Calculated properties

1. PtAl3 in Pm-3m: RPA@PBEsol (remark: doubtful: it includes the strain energy of another functional's geometry) formation energy -0.5 eV/atom
2. Zn3Ni3Pt3ZrHf2 in Imm2: r²SCAN formation energy -0.7 eV/atom
3. silver aluminium sulfide (AgAlS2) in P3m1: PET-OMat-S+D3(BJ) (machine-learned potential) formation energy -0.8 eV/atom
4. SnAgAu2 in P4/mmm: OFR2 formation energy -0.1 eV/atom